Computed values

InGaZnO4 (amorphous, quench rate = 270 K/ps), O atom (of those within 4 Å) whose 1s level changes most at an O vacancy holding one H (charge -1; with two electrons trapped on metals) by DFT-r2SCAN (remark: such values missed their lab check; a learned potential made the glass; most sites may ionize in a larger cell; some sites aren't minima in HSE06; some sites include a lasting rearrangement of the glass; most sites are probably less stable than at charge +1) => absolute value of C_Q(¹⁷O), averaged over 26 sites 4.04 MHz, minimum absolute nuclear quadrupole coupling constant C_Q of oxygen-17 among 26 sites 2.15 MHz, maximum magnitude of the ¹⁷O quadrupolar coupling constant C_Q over 26 sites 5.94 MHz, ¹⁷O C_Q magnitude std. dev. (1σ, 26 sites) 1.08 MHz, mean abs(C_Q) of ¹⁷O bonded to 1 Ga and 2 Zn (3 sites) 4.68 MHz, mean abs(C_Q) of ¹⁷O bonded to 1 In and 2 Ga (4 sites) 4.27 MHz
amorphous phase of In-Ga-Zn-O with 1:4:1 cation stoichiometry, O atom (of those within 4 Å) whose 1s level changes most at an O vacancy holding one H (charge -1; with two electrons trapped on metals) by LAK on r²SCAN geometries (remark: such values missed their lab check; a learned potential made the glass; some sites may ionize in a larger cell; some sites include a lasting rearrangement of the glass; most sites are probably less stable than at charge +1) => absolute value of C_Q(¹⁷O), averaged over 26 sites 4.24 MHz, minimum absolute nuclear quadrupole coupling constant C_Q of oxygen-17 among 26 sites 1.78 MHz, maximum magnitude of the ¹⁷O quadrupolar coupling constant C_Q over 26 sites 7.12 MHz, ¹⁷O C_Q magnitude std. dev. (1σ, 26 sites) 1.38 MHz, mean abs(C_Q) of ¹⁷O bonded to 2 Ga and 1 Zn (5 sites) 4.63 MHz, size of the quadrupole coupling C_Q of ¹⁷O, mean over the 4 sites where it's bonded to 3 Ga 5.23 MHz